Computed values

Formula	Space group	Case	Method	Remark	Calculated band-gap energy [eV]
Sn0.738Ge0.262O2	P42/mnm	random alloy	HSE06	-	2.87
Ag₃As₀.₇₅P₀.₂₅O₄	P-43n	chemically disordered alloy	HSE06	The cell didn't keep the structure that is given, since the atoms of one kind of site moved 0.27 Å together, so its values are those of a distorted form	1.57
LaGdO₃	P-3m1	chemically disordered alloy	HSE06	-	5.39
AgIn2AsSe2	I-4m2	-	r²SCAN+rVV10	-	0.05
Bi₂FeAl₃O₉	Pbam	chemically disordered alloy	HSE06	-	3.95
Hg0.886Zn0.114Te	F-43m	random alloy	HSE06	-	0.16
CdₓMg₁₋ₓSiAs₂ (x = 0.5)	I-42d	chemically disordered alloy	HSE06	-	1.76
KTlPbO₂ (potassium thallium lead oxide)	C2/m	-	r²SCAN+rVV10	-	1.42